Simulation summary

Crystal, Space group, System, Theory, Volume [Å³ per atom]
tetragonal In2Sc6CN, P4/mmm, superlattice with a 1 + 1 repeat, MACE-MPA-0 (machine-learned potential), 18.3